## chalcopyrite zinc germanium arsenide
HSE06 results
calculated band-gap energy: 0.98 eV
experiment: band gap = 1.15 eV